We ran PBEsol on a Be dopant on a Zn site in IGZO [R3m, No. 160] (1 in 7) and found that its substitution energy E_sub is -1.88 eV.
When the (010) face of ScHf2Zr3N6 [C2/m, No. 12] (14.4 Å film) is calculated with SOGGA, the N(E) within ~0.2 eV of E_F is 0.383 states/eV per atom.